Relaxed structures from a DFT study of Si on Hf's site near the interface of HfO2 on Si(001)

They can include metastable forms and reference structures, such as a clean host or a free molecule. Learned potentials proposed many of the starting structures, and made any amorphous part.

A periodic cell (H4Hf38O90Si105), relaxed in HSE06:
237
Lattice="10.8885 0 0 0 10.8885 0 -0.3885 -0.5417 31.6355" pbc="T T T"
O 1.275 9.366 0.205
O 1.099 4.097 0.291
Si 7.573 8.361 0.379
Si 0.107 10.497 0.425
Si 5.272 10.663 0.445
Si 2.326 3.037 0.527
Si 10.804 5.165 0.642
Si 7.409 3.184 0.734
Si 5.815 5.007 0.729
Si 2.327 8.226 0.715
Si 1.187 1.305 1.715
Si 9.266 9.472 1.683
Si 6.489 1.322 1.81
Si 9.253 4.02 1.945
Si 3.93 4.099 1.87
Si 6.68 6.79 1.942
Si 3.869 9.481 1.924
Si 1.085 6.722 1.959
Si 7.968 -0.023 3.1
Si 2.506 0.008 3.204
Si 10.686 2.602 3.161
Si 5.176 2.656 3.243
Si 2.558 5.426 3.247
Si 10.582 8.141 3.188
Si 8.03 5.464 3.325
Si 5.252 8.115 3.252
Si 9.319 1.287 4.539
Si 1.173 4.006 4.526
Si 1.118 9.498 4.521
Si 6.642 9.511 4.531
Si 3.857 1.314 4.62
Si 6.594 4.04 4.56
Si 3.88 6.777 4.619
Si 9.37 6.796 4.666
Si 10.67 -0.055 5.92
Si 5.273 -0.045 5.915
Si 2.509 2.686 5.947
Si 7.976 2.673 5.899
Si 5.245 5.392 5.943
Si 10.751 5.388 5.928
Si 2.494 8.147 5.913
Si 7.971 8.16 5.943
Si 1.153 1.309 7.275
Si 6.63 1.312 7.289
Si 3.89 4.032 7.311
Si 9.357 4.031 7.252
Si 1.197 6.752 7.309
Si 6.622 6.772 7.272
Si 3.898 9.48 7.258
Si 9.338 9.483 7.317
Si 2.546 -0.043 8.605
Si 10.705 2.68 8.63
Si 8.009 5.41 8.597
Si 5.252 8.114 8.624
Si 7.983 -0.044 8.671
Si 5.27 2.668 8.654
Si 2.555 5.398 8.682
Si 10.707 8.109 8.657
Si 3.891 1.292 9.997
Si 9.37 1.325 10.002
Si 1.181 4.014 10.02
Si 6.665 4.059 9.961
Si 9.355 6.728 10.011
Si 3.946 6.75 10.023
Si 1.218 9.478 9.975
Si 6.601 9.463 10.006
Si -0.119 -0.031 11.326
Si 8.027 2.725 11.326
Si 2.581 8.13 11.342
Si 7.956 8.07 11.345
Si 5.237 -0.064 11.37
Si 2.547 2.643 11.377
Si 5.318 5.372 11.363
Si 10.728 5.379 11.386
Si 6.609 1.391 12.611
Si 9.37 9.471 12.576
Si 3.956 3.989 12.698
Si 1.263 6.743 12.686
Si 1.214 1.286 12.787
Si 9.384 4.017 12.775
Si 6.643 6.706 12.785
Si 3.897 9.456 12.777
Si 8.023 0.029 13.814
Si -0.157 8.126 13.924
Si 2.662 5.379 14.044
Si 5.289 2.644 14.109
Si 5.25 8.067 14.122
Si 2.562 -0.072 14.192
Si -0.109 2.682 14.157
Si 8.025 5.344 14.165
Si 6.724 9.565 15.149
Si 9.299 1.264 15.335
Si 9.525 6.726 15.348
Si 1.136 9.38 15.434
Si 6.632 3.981 15.544
Si 1.347 4.052 15.47
Si 4.005 1.238 15.563
Si 3.942 6.68 15.574
Si 8.195 8.305 16.379
Si 2.019 7.563 16.627
Si 10.344 10.518 16.633
Si 0.37 5.818 16.671
Si 5.625 -0.05 16.779
Si 7.724 2.28 16.758
Si 2.941 2.917 16.845
Si 5.168 5.153 17.008
O 7.05 7.537 17.197
O 9.208 9.406 17.21
O 6.673 1.115 17.31
O 4.068 3.974 17.497
H 8.397 2.851 17.952
H 2.247 7.972 18.033
O 5.155 9.868 18.04
O 10.631 0.286 18.112
O 2.367 2.313 18.248
O -0.019 5.365 18.164
O 5.751 5.725 18.424
Hf 6.051 7.875 18.881
O 7.759 8.863 19.34
Hf 1.04 1.352 19.44
Hf 9.252 10.15 19.524
O 4.045 7.95 19.607
O 1.874 10.313 19.656
O 10.606 2.782 19.76
Hf 3.872 10.02 19.847
O 4.354 1.117 19.943
Hf 10.196 4.787 19.937
O 8.644 6.047 19.85
O 8.083 0.883 19.985
O 5.978 3.044 20.052
Hf 3.9 3.261 20.141
O 2.458 4.681 20.24
O 10.334 8.632 20.325
Hf 6.886 4.928 20.456
O 6.552 7.041 20.602
O 8.568 3.745 20.714
O 10.601 0.377 20.777
Hf 6.243 1.111 20.827
O 4.814 5.102 20.912
O 5.702 9.884 20.887
O 2.114 2.01 21.049
Hf 3.243 6.545 20.963
Hf 8.397 7.753 21.09
Hf 9.288 1.972 21.42
O 0.361 5.305 21.514
Hf 0.973 9.591 21.485
O 1.629 7.68 21.632
O 8.591 9.742 21.636
O 3.189 9.958 21.769
O 3.867 3.171 22.155
O 7.398 1.991 22.287
Hf 1.711 3.865 22.294
O 4.57 7.284 22.383
O -0.138 2.837 22.535
O 6.891 5.078 22.485
O 9.306 6.622 22.53
O 5.148 0.85 22.659
Hf 3.154 0.992 22.716
O 2.832 5.521 22.688
Hf 5.492 8.961 22.802
O 1.221 0.068 23.037
O 7.322 8.045 23.049
Hf 4.849 4.995 23.102
Hf 0.403 6.712 23.113
O 9.405 0.783 23.407
O -0.038 8.868 23.501
Hf 8.709 9.82 23.644
O 2.187 2.397 23.834
O 6.813 10.448 23.931
Hf 7.901 6.089 24.024
Hf 0.286 1.576 24.084
Hf 6.548 1.585 24.076
O 0.743 4.936 24.057
O 5.468 3.354 24.24
O 3.189 -0.337 24.471
O 5.856 6.047 24.581
O 1.967 7.394 24.59
O 5.004 8.713 24.8
O 9.986 6.651 24.907
O 3.462 4.897 25.017
Hf 1.448 9.527 25.083
O 8.488 4.452 25.254
Si 2.599 6.201 25.508
O 4.966 1.334 25.565
O 0.258 2.875 25.611
O 0.712 0.389 25.731
O 7.755 1.533 25.745
O 8.75 9.643 25.702
Hf 10.509 4.819 25.774
O 7.672 7.181 25.779
Hf 4.218 3.199 25.909
Hf 4.508 10.315 25.993
Hf 5.708 7.323 26.125
O 1.489 5.756 26.628
O 3.646 6.923 26.572
Hf 9.431 7.811 26.564
O 0.299 8.782 26.675
O 2.87 9.542 26.827
Hf 7.736 3.261 26.913
O 5.734 3.964 26.941
O 6.125 9.235 27.066
Hf 7.931 -0.187 27.327
O 2.666 2.779 27.266
Hf 0.423 1.805 27.357
O 9.719 3.374 27.395
O 9.92 6.013 27.53
O 9.765 0.523 27.825
O 4.422 0.315 28.013
O 7.101 1.641 28.103
O 6.096 6.714 28.091
O 8.896 8.929 28.21
Hf 2.444 6.765 28.353
O 1.37 0.268 28.557
O 7.747 4.324 28.707
O 3.72 5.276 28.749
Hf -0.149 9.765 28.712
Hf 3.008 9.974 28.842
O 0.606 3.022 28.991
Hf 10.17 4.652 29.009
Hf 5.804 4.826 28.95
Hf 2.603 3.578 29.127
O 4.132 8.275 29.141
O 1.504 8.518 29.059
O 1.259 5.396 29.245
Hf 6.181 8.434 29.218
O 6.869 10.34 29.233
Hf 5.617 1.132 29.332
O 4.804 2.954 29.27
O 7.418 7.39 30.473
O 10.181 10.292 30.544
O 4.336 -0.156 30.635
O 2.629 2.336 30.718
H 7.319 2.309 30.914
O 5.434 5.084 30.87
O 9.738 5.087 30.89
H 2.598 7.038 31.177
O 5.949 8.93 31.589

A periodic cell (H4Hf38O90Si105, charge -1, net moment 1 μB), relaxed in HSE06:
237
Lattice="10.8885 0 0 0 10.8885 0 -0.3885 -0.5417 31.6355" pbc="T T T"
O 1.281 9.363 0.203
O 1.094 4.097 0.292
Si 7.557 8.352 0.369
Si 0.103 10.485 0.427
Si 2.319 3.037 0.541
Si 5.257 10.649 0.452
Si 7.397 3.182 0.742
Si 5.797 5.002 0.735
Si 10.799 5.163 0.66
Si 2.325 8.22 0.731
Si 1.179 1.3 1.723
Si 9.256 9.462 1.683
Si 6.476 1.316 1.815
Si 3.92 4.095 1.889
Si 6.67 6.785 1.943
Si 3.861 9.477 1.944
Si 9.244 4.017 1.956
Si 1.079 6.721 1.978
Si 7.962 -0.028 3.105
Si 2.498 0.01 3.22
Si 10.68 2.599 3.173
Si 10.573 8.14 3.202
Si 5.169 2.651 3.259
Si 2.552 5.425 3.267
Si 8.022 5.465 3.335
Si 5.25 8.111 3.266
Si 1.167 4.003 4.545
Si 1.111 9.498 4.538
Si 6.639 9.509 4.547
Si 3.851 1.312 4.641
Si 9.313 1.283 4.552
Si 6.589 4.038 4.576
Si 3.878 6.775 4.638
Si 9.362 6.794 4.684
Si 10.666 -0.054 5.937
Si 5.271 -0.047 5.931
Si 7.975 2.671 5.913
Si 10.747 5.388 5.944
Si 2.492 8.148 5.929
Si 2.505 2.685 5.967
Si 5.244 5.392 5.961
Si 7.968 8.161 5.961
Si 1.149 1.308 7.296
Si 6.629 1.312 7.305
Si 3.889 4.034 7.331
Si 9.356 4.029 7.271
Si 1.196 6.752 7.327
Si 6.621 6.773 7.293
Si 3.897 9.479 7.277
Si 9.336 9.485 7.338
Si 2.547 -0.043 8.617
Si 10.704 2.681 8.647
Si 8.012 5.413 8.61
Si 5.252 8.115 8.64
Si 7.983 -0.04 8.685
Si 5.271 2.67 8.665
Si 2.557 5.402 8.696
Si 10.709 8.111 8.67
Si 3.892 1.294 10.009
Si 9.368 1.328 10.021
Si 1.182 4.019 10.034
Si 6.666 4.065 9.973
Si 9.36 6.731 10.026
Si 3.947 6.754 10.04
Si 1.219 9.48 9.991
Si 6.602 9.467 10.021
Si -0.118 -0.029 11.332
Si 8.03 2.734 11.332
Si 7.961 8.074 11.347
Si 5.239 -0.057 11.373
Si 2.551 2.647 11.38
Si 5.322 5.376 11.37
Si 10.736 5.388 11.394
Si 2.584 8.133 11.35
Si 6.609 1.4 12.612
Si 9.377 9.47 12.584
Si 3.961 3.989 12.703
Si 1.275 6.742 12.701
Si 1.218 1.292 12.79
Si 9.392 4.026 12.781
Si 6.652 6.711 12.789
Si 3.902 9.463 12.782
Si 8.032 0.039 13.794
Si -0.15 8.125 13.918
Si 2.672 5.379 14.046
Si 5.292 2.649 14.1
Si 5.259 8.073 14.116
Si 2.565 -0.063 14.188
Si -0.098 2.693 14.157
Si 8.036 5.356 14.166
Si 6.734 9.582 15.133
Si 9.301 1.274 15.322
Si 9.54 6.734 15.358
Si 1.137 9.389 15.426
Si 6.636 3.986 15.532
Si 1.352 4.067 15.484
Si 4.009 1.25 15.56
Si 3.953 6.684 15.573
Si 8.213 8.329 16.361
Si 2.027 7.574 16.615
Si 10.352 10.538 16.617
Si 7.729 2.288 16.741
Si 0.382 5.832 16.693
Si 5.637 -0.036 16.757
Si 2.957 2.934 16.846
Si 5.186 5.159 16.999
O 7.076 7.555 17.192
O 9.215 9.432 17.219
O 6.681 1.124 17.313
O 4.085 3.985 17.529
H 8.402 2.864 17.934
H 2.26 7.994 18.019
O 5.164 9.879 18.025
O 10.649 0.31 18.104
O 0.016 5.389 18.206
O 2.4 2.34 18.272
O 5.787 5.729 18.415
Hf 6.064 7.889 18.854
O 7.769 8.88 19.339
Hf 1.046 1.374 19.43
Hf 9.264 10.169 19.506
O 4.053 7.961 19.586
O 1.892 10.338 19.656
O 10.639 2.818 19.795
Hf 3.899 10.032 19.818
O 4.368 1.132 19.946
O 8.678 6.067 19.87
O 8.108 0.911 19.988
O 5.998 3.053 20.033
Hf 10.236 4.823 19.982
Hf 3.913 3.263 20.093
O 2.444 4.664 20.298
O 10.349 8.662 20.322
Hf 6.902 4.941 20.424
O 6.559 7.04 20.574
O 8.593 3.766 20.719
O 10.611 0.402 20.769
Hf 6.266 1.125 20.816
O 5.728 9.901 20.843
O 4.826 5.104 20.889
O 2.126 2.021 21.049
Hf 3.295 6.585 20.988
Hf 8.379 7.779 21.087
Hf 9.311 1.996 21.431
Hf 0.998 9.611 21.453
O 0.369 5.304 21.627
O 1.632 7.687 21.649
O 8.596 9.766 21.632
O 3.225 9.958 21.753
O 3.923 3.131 22.127
O 7.406 1.996 22.288
Hf 1.771 3.869 22.276
O 4.577 7.373 22.338
O 6.902 5.076 22.465
O 9.3 6.66 22.535
O -0.118 2.893 22.579
O 5.173 0.777 22.667
Hf 3.175 0.986 22.701
O 2.922 5.512 22.699
Hf 5.481 9.049 22.797
O 1.236 0.085 22.99
O 7.307 8.065 23.028
Hf 4.886 4.914 23.094
Hf 0.388 6.78 23.132
O 9.425 0.798 23.403
O -0.063 8.892 23.509
Hf 8.738 9.821 23.632
O 2.216 2.397 23.822
O 6.843 10.438 23.949
Hf 7.875 6.111 24.017
Hf 0.316 1.575 24.079
Hf 6.578 1.56 24.088
O 5.49 3.307 24.245
O 1.017 5.124 24.264
O 3.175 -0.335 24.479
O 5.831 6.024 24.551
O 1.919 7.436 24.584
O 4.992 8.718 24.789
O 9.941 6.621 24.904
O 3.468 4.792 25.01
Hf 1.457 9.496 25.124
O 8.459 4.45 25.256
Si 2.397 6.024 25.341
O 4.996 1.298 25.573
O 0.245 2.895 25.592
O 0.706 0.391 25.729
O 8.736 9.635 25.7
O 7.775 1.522 25.756
Hf 10.461 4.823 25.823
O 7.61 7.179 25.771
Hf 4.213 3.159 25.924
Hf 4.497 10.297 26.004
Hf 5.602 7.278 26.096
O 3.548 6.817 26.442
O 1.42 5.714 26.648
Hf 9.365 7.808 26.562
O 0.259 8.76 26.675
O 2.851 9.507 26.827
Hf 7.719 3.258 26.926
O 5.728 3.952 26.935
O 6.087 9.204 27.063
Hf 7.916 -0.186 27.324
Hf 0.416 1.798 27.346
O 2.64 2.743 27.266
O 9.716 3.381 27.398
O 9.872 6 27.535
O 9.751 0.512 27.821
O 4.389 0.297 28.018
O 7.071 1.63 28.098
O 6.058 6.689 28.065
Hf 2.442 6.741 28.248
O 8.864 8.916 28.21
O 1.353 0.246 28.546
O 7.715 4.3 28.712
O 3.7 5.255 28.707
Hf -0.161 9.743 28.704
Hf 5.778 4.815 28.948
Hf 2.987 9.946 28.862
O 0.594 2.995 28.999
Hf 10.196 4.649 29.031
O 1.491 8.49 29.03
Hf 2.588 3.563 29.127
O 4.122 8.253 29.098
O 4.778 2.936 29.249
O 1.254 5.382 29.226
Hf 6.167 8.415 29.186
O 6.846 10.33 29.217
Hf 5.591 1.114 29.334
O 7.391 7.374 30.46
O 10.179 10.267 30.539
O 4.307 -0.183 30.633
O 2.624 2.338 30.727
H 7.302 2.307 30.919
O 5.392 5.062 30.866
O 9.74 5.085 30.898
H 2.6 7.033 31.198
O 5.935 8.923 31.58

A periodic cell (H4Hf39O90Si104), relaxed in r2SCAN:
237
Lattice="10.8885 0 0 0 10.8885 0 -0.3885 -0.5417 31.6355" pbc="T T T"
O 1.333 9.349 0.165
O 1.189 4.139 0.256
Si 7.63 8.378 0.366
Si 0.156 10.472 0.401
Si 5.348 10.7 0.437
Si 2.411 3.072 0.51
Si 10.869 5.181 0.64
Si 7.443 3.169 0.721
Si 5.829 4.968 0.708
Si 2.391 8.21 0.685
Si 1.242 1.308 1.661
Si 9.321 9.463 1.686
Si 6.537 1.327 1.834
Si 9.305 4.013 1.911
Si 3.976 4.094 1.911
Si 6.699 6.785 1.883
Si 3.927 9.484 1.885
Si 1.141 6.733 1.963
Si 8.013 -0.033 3.104
Si 10.73 2.59 3.132
Si 2.548 0.006 3.17
Si 5.286 8.106 3.226
Si 10.626 8.137 3.194
Si 5.217 2.647 3.272
Si 2.589 5.426 3.264
Si 8.053 5.457 3.284
Si 9.36 1.288 4.533
Si 1.194 3.999 4.523
Si 1.156 9.508 4.514
Si 6.669 9.499 4.524
Si 3.877 1.3 4.621
Si 6.63 4.048 4.566
Si 3.916 6.785 4.619
Si 9.386 6.786 4.648
Si 5.292 -0.06 5.915
Si 10.7 -0.055 5.922
Si 2.527 2.677 5.948
Si 8.007 2.671 5.899
Si 10.761 5.38 5.924
Si 7.991 8.149 5.941
Si 2.521 8.15 5.915
Si 5.272 5.396 5.95
Si 1.167 1.311 7.288
Si 6.645 1.31 7.285
Si 3.904 4.033 7.312
Si 9.372 4.031 7.264
Si 1.207 6.753 7.304
Si 6.638 6.774 7.287
Si 3.913 9.48 7.271
Si 9.354 9.482 7.315
Si 2.555 -0.045 8.62
Si 10.714 2.679 8.647
Si 8.018 5.406 8.612
Si 5.259 8.113 8.642
Si 7.991 -0.049 8.675
Si 5.278 2.663 8.658
Si 2.56 5.397 8.686
Si 10.714 8.105 8.662
Si 3.892 1.296 10.012
Si 9.367 1.326 10.016
Si 1.182 4.02 10.037
Si 6.664 4.058 9.974
Si 9.357 6.731 10.026
Si 3.941 6.752 10.038
Si 1.217 9.478 9.988
Si 6.604 9.466 10.024
Si -0.127 -0.034 11.342
Si 8.018 2.723 11.346
Si 5.23 -0.063 11.389
Si 2.543 2.647 11.398
Si 5.311 5.371 11.379
Si 10.722 5.382 11.41
Si 2.569 8.127 11.364
Si 7.952 8.068 11.366
Si 6.592 1.396 12.636
Si 9.36 9.473 12.6
Si 3.943 3.999 12.724
Si 1.246 6.75 12.722
Si 1.197 1.291 12.804
Si 9.367 4.023 12.799
Si 6.629 6.705 12.808
Si 3.88 9.458 12.799
Si 8.004 0.028 13.835
Si 10.705 8.128 13.967
Si 5.267 2.651 14.138
Si 2.648 5.384 14.083
Si 5.228 8.062 14.146
Si 2.535 -0.069 14.214
Si -0.13 2.684 14.182
Si 8.002 5.342 14.203
Si 6.696 9.567 15.164
Si 9.262 1.275 15.357
Si 9.487 6.731 15.401
Si 1.318 4.058 15.502
Si 1.108 9.394 15.474
Si 3.965 1.253 15.586
Si 6.601 3.982 15.591
Si 3.922 6.691 15.624
Si 8.133 8.3 16.425
Si 0.351 5.828 16.709
Si 1.993 7.581 16.67
Si 10.301 10.536 16.655
Si 5.574 -0.053 16.778
Si 7.686 2.272 16.802
Si 2.901 2.924 16.887
Si 5.135 5.152 17.064
O 6.962 7.525 17.214
O 9.158 9.421 17.238
O 6.631 1.097 17.344
O 4.023 3.979 17.562
H 8.363 2.848 17.991
O 5.061 9.845 18.008
O 10.553 0.335 18.129
H 2.193 7.985 18.08
O -0.003 5.365 18.214
O 2.324 2.327 18.297
O 5.714 5.705 18.497
Hf 5.976 7.89 18.916
O 7.689 8.867 19.305
Hf 0.988 1.353 19.468
Hf 9.158 10.183 19.497
O 3.955 7.898 19.602
O 1.767 10.294 19.596
O 10.569 2.806 19.792
O 8.569 6.078 19.798
Hf 3.763 9.993 19.788
O 8.044 0.962 19.881
O 4.307 1.083 19.909
O 5.94 3.021 20.007
Hf 10.12 4.821 19.955
Hf 3.88 3.196 20.173
O 10.198 8.655 20.311
Hf 6.829 4.928 20.433
O 2.448 4.603 20.462
O 6.481 7.044 20.649
O 8.505 3.759 20.691
O 10.535 0.373 20.828
Hf 6.213 1.039 20.761
O 5.604 9.816 20.757
O 4.8 5.044 21.033
O 2.082 1.994 21.071
Hf 3.34 6.601 21.115
Hf 8.323 7.802 21.09
Hf 9.223 1.992 21.4
O 0.31 5.295 21.546
Hf 0.895 9.565 21.493
O 1.572 7.632 21.583
O 8.269 9.871 21.574
O 3.047 10.033 21.715
O 7.313 1.964 22.209
O 4.015 2.926 22.211
Hf 1.648 3.841 22.286
O 9.132 6.442 22.432
O 4.424 7.616 22.368
O 6.886 4.958 22.499
O -0.219 2.861 22.562
O 5.204 0.58 22.677
Hf 3.171 0.923 22.761
Hf 5.526 9.157 22.814
O 3.019 5.446 22.928
Hf 0.181 6.799 22.997
O 10.392 8.788 23.002
O 7.319 8.074 23.052
O 1.144 -0.138 23.231
Hf 4.99 4.557 23.214
O 9.248 0.826 23.407
Hf 8.681 9.783 23.594
O 2.049 2.337 23.711
Hf 7.823 6.068 23.993
Hf 0.217 1.533 24.096
Hf 6.784 1.493 24.107
O 0.859 5.078 24.07
O 6.782 10.359 24.196
O 5.87 3.223 24.415
O 1.687 7.761 24.355
O 3.289 -0.185 24.548
O 5.722 6.037 24.509
O 9.937 6.689 24.836
O 4.939 8.681 24.801
Hf 2.609 6.02 24.96
O 3.663 4.289 25.096
O 8.508 4.481 25.209
Hf 1.625 9.615 25.255
O 0.241 2.912 25.551
O 5.214 1.297 25.688
O 7.64 7.174 25.744
O 8.882 9.678 25.654
O 0.706 0.439 25.797
O 8 1.548 25.769
Hf 10.501 4.859 25.77
Hf 4.669 10.306 26.019
Hf 5.672 7.298 26.091
Hf 4.425 3.024 26.366
O 3.663 6.881 26.49
Hf 9.405 7.846 26.529
O 1.402 5.71 26.559
O 0.342 8.749 26.733
O 2.968 9.537 26.843
Hf 7.806 3.323 26.866
O 5.952 4.233 26.882
O 6.229 9.265 27.033
Hf 8.008 -0.098 27.275
O 2.532 2.721 27.321
Hf 0.482 1.868 27.361
O 9.775 3.439 27.362
O 9.866 6.052 27.501
O 9.808 0.546 27.867
O 4.444 0.345 28.009
O 7.081 1.732 28.019
Hf 2.347 6.73 28.125
O 6.15 6.775 28.08
O 8.872 8.948 28.187
O 1.413 0.264 28.578
O 4.748 2.991 28.748
O 7.819 4.357 28.746
O 3.687 5.339 28.677
Hf -0.091 9.764 28.684
Hf 5.859 4.93 28.873
Hf 3.087 9.971 28.91
Hf 10.111 4.69 29.013
O 1.615 8.502 29.032
O 0.549 3.033 29.074
Hf 2.529 3.658 29.127
O 6.919 -0.408 29.196
O 1.212 5.422 29.18
O 4.366 8.454 29.2
Hf 6.361 8.518 29.17
Hf 5.638 1.203 29.297
O 7.478 7.37 30.468
O 10.196 10.234 30.522
O 4.389 -0.043 30.665
O 2.788 2.45 30.71
O 5.366 4.876 30.791
H 7.263 2.289 30.874
O 9.775 5.137 30.914
H 2.657 6.999 31.161
O 6.074 9.015 31.565
